{"compound": "Cr2HgLi2O8", "space_group": "#12", "method": "r²SCAN", "calculated least direct gap [eV]": 2.19}
{"compound": "LaVO4", "space_group": "P6222", "method": "r²SCAN", "density [g/cm³]": 3.93, "energy above competing phases [meV/atom]": 68, "cohesive energy [eV/atom]": 6.55}
{"compound": "Li7B6", "space_group": "P-6m2", "method": "GGA-PBE", "volume [Å³ per atom]": 10}
{"compound": "ReCdF6", "space_group": "#83", "method": "r²SCAN", "net magnetic moment [μB per atom]": 0.0}